Crystal	Case	Functional	Result
reactant complex of the gas-phase insertion MoHCp(CO)3 + SiH2 → Mo(SiH3)Cp(CO)3	singlet state	ωB97X-D3(BJ)	molybdenum–hydrogen distance for the bond that the reaction cleaves 1.77 Å; bond order (Mayer) of the Mo–H bond broken on going from reactants to products 0.54; Mo–Si separation for the bond created by the reaction 3.08 Å; Mayer bond order (MBO) of the Mo–Si bond created during the reaction 0.39; Si–H separation for the bond created by the reaction 1.78 Å; Mayer bond order (MBO) of the Si–H bond created during the reaction 0.31
homogeneous gas reaction in which MoF5 and AlH(CH3)2 swap ligands to yield MoHF4 and Al(CH3)2F	-	ωB97X-D3(BJ)	r_Mo–H (new bond in product 1) 1.65 Å; Mayer bond index for the Mo-H bond formed in the first product 0.97; charge on Mo in the first product from Hirshfeld population analysis 0.96 e; distance between the newly bonded Al and F atoms in the second product 1.67 Å; Mayer's bond order for the new aluminum-fluorine bond in the second-listed product 1.06; Hirshfeld partial charge q(Al) in the second product 0.65 e